Calculated properties

| Compound | Space group | Functional | Incompressibility [GPa] | measured |
|---|---|---|---|---|
| α-Ta2C | P-3m1 | r²SCAN+D4 | 276 | - |
| Pb₃Zn₂O₈ (lead zinc oxide) | C2/m | r2SCAN meta-GGA | 114 | - |
| KCu₃P₃O₈F₆ | C2/c | r²SCAN+U+rVV10 | 43 | - |
| Ag₂HgSiTe₂Se₂ | C2 | r²SCAN+rVV10 | 35 | - |
| NbCoSi | Pnma | r2SCAN meta-GGA | 235 | - |
| CaMgS₂ (calcium magnesium sulfide) | R3̄m | r2SCAN meta-GGA | 70 | - |
| Ag₃FeV₂O₈ (silver iron vanadium oxide) | C2/c | r²SCAN+U | 94 | - |
| Sc₃PS₂ | Immm | r2SCAN meta-GGA | 103 | - |
| Sc₅Se₄ (scandium selenide) | I4/m | r2SCAN meta-GGA | 63 | - |
| Ca-In compound CaIn₇ | Fm3̄m | r²SCAN+rVV10 | 45 | - |
| Na₆Cu₉(PO₄)₈ | P1̄ | r²SCAN+U | 69 | - |
| Li-Ir compound Li₃Ir | Pnma | r2SCAN meta-GGA | 55 | - |
| CsAsCl₄ | P2₁ | r2SCAN meta-GGA | 9 | - |
| Sc₂HfN₃ (scandium hafnium nitride) | Immm | DFT (PBEsol) | 237 | - |
| PdS | P42/mmc | r2SCAN meta-GGA | 111 | - |
| Ta-Mo compound TaMo₇ | Immm | r2SCAN meta-GGA | 265 | - |
| Ho-Ti-Ga compound HoTi₂Ga₄ | I4/mmm | r2SCAN meta-GGA | 104 | - |
| Li₂SnN₂ (lithium tin nitride) | P3̄m1 | r2SCAN meta-GGA | 127 | - |
| MgCu2 | Fd-3m | r2SCAN meta-GGA | 104 | bulk modulus = 87.99 GPa (298 K, adiabatic) |
| LiMn₆O₁₂ (lithium manganese oxide) | P1 | r2SCAN meta-GGA | 64 | - |
| CsGdCdTe₃ (cesium gadolinium cadmium telluride) | Cmcm | r²SCAN+rVV10 | 21 | - |
| GeSiSe₃ | C2/m | r²SCAN+D4 | 24 | - |
| CuCdF₄ (copper cadmium fluoride) | I4/mcm | r²SCAN+U | 104 | - |
| Li₈As₂Te | Immm | r2SCAN meta-GGA | 36 | - |